Computed values

According to r2SCAN-D4//ωB97X-D3(BJ), the gas-phase dissociation GeH2Ph → GeH2 + Ph (remark: not checked against measurements) has an energy required to break the bond at T = 0 K of 2.67 eV. According to transition-state theory on optB88-vdW//r2SCAN+rVV10, the reaction Ru(chd)(CO)3 → Ru(chd)(CO)2* + CO (Ru(chd)(CO)3 = tricarbonyl(1,3-cyclohexadiene)ruthenium) at a full inhibitor layer of trimethoxy(propyl)silane (bound by Si(nPr)(OMe)3 + H* → SiC5H13O2* + CH4O; 2.8 per nm²), less one molecule per cell, on amorphous SiO2 surface bearing 4.1 OH groups per nm² (1.45 nm² cell, gas at 10 Pa) (remark: not checked against measurements; an unconfirmed saddle; one patch of a glass that a learned potential made; the separated products may be too high; the slab has a lower form; with estimated vibrations) has a log10(r_net / s⁻¹) per site at 150 °C, competing reactions neglected of -8.8, a log10(r_net / s⁻¹) per site at 250 °C, competing reactions neglected of -7.4 and a log10(r_net / s⁻¹) per site at 350 °C, competing reactions neglected of -6.5. At the transition-state theory on HSE06-D3(BJ)//r2SCAN+rVV10 level, H2 adsorbed on a full inhibitor layer of benzenethiol (bound by PhSH + NH2* → C6H5S* + NH3; 3.4 per nm²) on amorphous Si3N4, surface groups: 4.3 NH2/nm² + 4.3 NH/nm² (1.16 nm² cell, gas at 10 Pa) (remark: r2SCAN+rVV10 missed its lab check on layers' densities and losses; one patch of a glass that a learned potential made; the slab has a lower form) shows a log10(equilibrium coverage) of the molecularly adsorbed species at 250 °C, as a fraction of sites and with reactions neglected of -7.6. At the rev-vdW-DF2 level, Sb substituting for one Ir atom at a depth of 2.2 Å in Ir(111) shows a height of the antimony atom over the uppermost atoms of the pristine surface of -2.08 Å, an off-site displacement of Sb of 0.10 Å, a Sb–Ir nearest-neighbour distance of 2.73 Å, a net Bader charge of Sb of 1.05 e and a max. host atom displacement of 0.12 Å. According to r2SCAN meta-GGA, Ag at the bcc Mo Σ13 (510)[001] symmetric tilt boundary (one solute atom per 0.76 nm²) (remark: only its sign was checked against measurements) has a Rice-Wang change in work of separation per solute atom, solute at its most stable site on either fracture surface (negative if embrittling) of -1.54 eV and a work of separation with solute minus that without, per area (solute at the most stable site of either fracture surface) of -0.32 J/m2. At the a collision-limit estimate on CCSD(T)//PBE0-D3(BJ) level, the gas-phase reaction CuF2 → CuF + F (remark: not checked against measurements; a large T1 diagnostic) shows a log10(k∞,max/s⁻¹) at 200 °C of -24.2, a log10(k∞,max/s⁻¹) at 300 °C of -17.1 and a log10(k∞,max/s⁻¹) at 400 °C of -12.1. According to r2SCAN meta-GGA, an In atom (neighbours O at 2.08, 2.15, 2.21, 2.21 and 2.26 Å; nearest metal Zn at 3.33 Å; 5.16 Å from the defect) at an O vacancy (charge +1; the missing O was bonded to 2 In, 1 Ga and 1 Zn; nearest metals Ga at 2.0 Å, Zn at 2.5 Å, In at 2.7 Å, In at 3.1 Å and In at 3.6 Å) in a-InGaZnO (In:Ga:Zn = 3:2:1) (remark: a learned potential made the glass; it may ionize in a larger cell; this form is never the stable one in HSE06) has a s-like net spin within the atom's PAW radius of 0.011 electrons, a np↑ − np↓ within the atomic PAW sphere of 0.004 electrons and a net spin of d character in the atom's projector augmented-wave sphere of 0.001 electrons. At the DD-PBE0 on HSE06 geometries level, the Sb_Al defect in corundum (Al2O3) (charge -3, spin 1/2, about C1 symmetry, nucleus: Al with 6 O at 1.82 to 1.99 Å, 4.65 Å from the atom with the most spin) (remark: this charge is never the stable one) shows an e²qQ/h of ²⁷Al of -4.16 MHz and a net spin within the atom's Voronoi cell of 0.007 electrons.